DFT results

PBEsol predicts that the (100) CaNiRuGe2 surface (I-4m2, No. 119) (6.0 Å thick film) has a surface energy σ of 1.6 J/m2.

SOGGA predicts that a Sb substitutional on Fe in Na6FeS4 (P63mc, No. 186) (substitution level 1/4) has a D(E) averaged from about 0.4 eV below to about 0.4 eV above EF of 0.278 states/eV per atom, a spin polarization near EF of -84.51 %, a net spin magnetic moment per cell of 11.02 Bohr magnetons and a largest on-site spin moment of 3.031 Bohr magnetons.

PBEsol gives Pb2Zr3O8 (C2/m, No. 12) a mean electronic dielectric constant ε∞ of 5.023 and a direction-averaged n(0) of 2.241.

WC predicts that the (100) YCuOSe surface (P4/nmm, No. 129) (9.6 Å thick film) (remark: doubtful: it includes the strain energy of another functional's geometry) has a surface energy σ of 1.1 J/m2.

MACE-MPA-0 (machine-learned potential) predicts that a (100)-oriented surface of tricobalt boride (Co3B) (Pnma, No. 62) (12.7 Å thick film) has a surface energy σ of 2.8 J/m2.

PBEsol gives D022 WNi3 a Debye temperature derived from elastic moduli of 434.9 K.

LDA predicts that an In substitutional on Sn (site 1 of 3) in Pb4Sn3S5Se2 (Cm, No. 8) (substitution level 1/9) has an energy of substitution of 0.1 eV.

HSE06 predicts that the (100) Ga3NPAs surface (Imm2, No. 44) (7.4 Å thick film) has a surface energy σ of 0.6 J/m2.

SG4 predicts that a Ga substitutional on In in Mg2NbRh4In (P4/mmm, No. 123) (substitution level 1/4) has a D(E) averaged from about 0.4 eV below to about 0.4 eV above EF of 0.331 states/eV per atom.

HSE06 predicts that the (100) surface of Ca2Pt2Pd2P3 (I-4m2) (6.1 Å film) (remark: doubtful) has a D(E) averaged from about 0.2 eV below to about 0.2 eV above EF of 0.307 states/eV per atom.

r2SCAN gives a Sb substitutional on As (site 6 of 8) in InAl3B4As8 (Cm, No. 8) (substitution level 1/24) an energy of substitution of 0.2 eV.

AM05 predicts that a N substitutional on O in pyrite-type cadmium peroxide (substitution level 1/16) has a calculated largest eigenvalue gap in the neighborhood of the Fermi level of 0.734 eV and a calculated HOMO-LUMO gap of 0.000 eV.

PBEsol predicts that the (11-20) Zr4GaSnC2 surface (P-6m2, No. 187) (5.0 Å thick film) (remark: doubtful) has a D(E) averaged from about 0.2 eV below to about 0.2 eV above EF of 0.715 states/eV per atom.

r2SCAN+rVV10 predicts that neutral antisite Zn on the Te sublattice in BeZn2Se2Te (P3m1, No. 156) (24-atom supercell, referenced to the pure elements) (remark: doubtful: it includes the strain energy of another functional's geometry) has a formation energy of 4.6 eV.

PBEsol gives a neutral N-site vacancy (site 1 of 4) in Ta3Cr5N4 (P4mm, No. 99) (48-atom supercell, referenced to the pure elements) (remark: doubtful) a formation energy of 2.7 eV.

optB88-vdW gives a nanosheet of Y2CI2 (P-3m1, No. 164) (1-layer) a calculated smallest valence-to-conduction band gap at the same k-point of 0.893 eV.

MACE-MPA-0 (machine-learned potential) predicts that Mg8Au3Sn2 (Cmmm, No. 65) has an E_f of -0.4 eV/atom.

HSE06 predicts that a S substitutional on Te in GaBiTe2 (R-3m, No. 166) (substitution level 1/14) (remark: doubtful) has an energy of substitution of 0.1 eV.

PBEsol gives Zr3Ge2 (P4/mbm) a D(E) averaged from about 0.4 eV below to about 0.4 eV above EF of 0.705 states/eV per atom, an isotropic shear modulus μ (Hill approximation) of 88.22 GPa, an E_Hill of 217.2 GPa, a C11 of 267.2 GPa, a C12 of 67.03 GPa and a C13 of 86.45 GPa.

r2SCAN gives a Pd substitutional on Ge in perovskite zinc metagermanate (Pnma, No. 62) (substitution level 1/8) a calculated largest eigenvalue gap in the neighborhood of the Fermi level of 2.028 eV and a calculated HOMO-LUMO gap of 2.028 eV.

r2SCAN gives the (010) Y2CuAl3 surface (Cm, No. 8) (11.1 Å thick film) a surface energy σ of 1.4 J/m2.

r2SCAN predicts that neutral H at an interstitial site in CsNaPbF6 (P312, No. 149) (27-atom supercell, referenced to the pure elements) has a formation energy of -0.1 eV.

HSE06 predicts that a neutral C-on-As antisite in Ti4C2AsP (P-6m2) (32-atom cell, from the pure elements) (remark: doubtful: it includes the strain energy of another functional's geometry) has a formation energy of 3.3 eV.

SevenNet-0 (machine-learned potential) gives Ti2CoNi (Amm2) (remark: doubtful: the cell and its end members may not have kept one structure) a mixing enthalpy with respect to Cmcm TiCo and Cmcm TiNi of 6.393 meV per atom.